crystal  case  method  remark  result
crystalline GaAs (F-43m) containing 6.25 S_As impurities per hundred As sites (1.4×10²¹ cm⁻³)  periodic neutral impurities, r2SCAN lattice of the undoped host, spin-orbit coupling neglected  LAK on r2SCAN geometries  not checked against measurements  electron–dopant scattering potential (rms matrix element × cell volume) for states 1.11 Å⁻¹ apart and 0.41 eV from the band edge 52 eV Å³
H-loss channel forming SiHFI⁻ in DEA to gaseous SiH2FI  -  ωB97M-V//ωB97X-D3(BJ)  not checked against measurements  thermochemical threshold at 0 K 1.41 eV
gas-phase dissociative ionization e⁻ + Mo(iPrCp) → Mo + iPrCp⁺ (rearranged) + 2 e⁻  -  PBE0-D3(BJ)//ωB97X-D3(BJ)  not checked against measurements  thermochemical threshold at 0 K 9.14 eV
the gas-phase dissociative ionization e⁻ + tBu-amd → CH3CNC(CH3)3⁺ + NtBu + 2 e⁻  parent molecule: the neutral radical of the N,N'-di-tert-butylacetamidinato ligand  B2GP-PLYP-D3(BJ)//ωB97X-D3(BJ)  not checked against measurements  thermochemical threshold at 0 K 8.17 eV
[Al(C5H7O2)(H2O)4]²⁺ + C5H7O2⁻ = [Al(C5H7O2)2(H2O)2]⁺ + 2 H2O (aqueous)  ligand, in any protonation state: acetylacetonate  ωB97M-V/C-PCM//B3LYP-D4 with no outer waters  the same calculation in ωB97M-V/SMD missed its lab check  log10 K_assoc at T = 25 °C 27.4
atomic F adsorbed on Ir(111), with a quarter layer of O in fcc hollows (2×2)  coverage 0.98 per nm²  rev-vdW-DF2  -  shortest F-Ir bond length between adsorbate and surface 1.95 Å
thermal ALD of Mo3Si on Si-terminated Mo3Si(110) from Mo((CH3)3CN)2(N(CH3)2)2, then Si3H8  doses: 10 Pa for 2 s then 100 Pa for 10 s, with 5 s purges  a mean-field microkinetic model on rev-vdW-DF2 (worse than guessing on published processes)  this model missed its lab check; growth from the precursor alone may be false; the model has no sink for the precursor's carbon, so any that stays limits growth; saturation is unsure, as dense layers rebuild the surface; no growth of Mo3Si, with solid Si3N4 favoured; that may be false, as this functional puts deposition too far uphill  net Mo loading per cycle at T = 100 °C 0.00 atoms/nm²; net Si loading per cycle at T = 100 °C 0.00 atoms/nm²; net Mo loading per cycle at T = 200 °C 0.0065 atoms/nm²; net Si loading per cycle at T = 200 °C 0.013 atoms/nm²
initial complex of RuCl2(CO)3 with AlH3 on the gas-phase ligand-exchange pathway to RuHCl(CO)3 + AlH2Cl  singlet spin state  PBE0-D3(BJ)//ωB97X-D3(BJ)  not checked against measurements  enthalpy relative to the separated reactants at 298 K -67.6 kJ/mol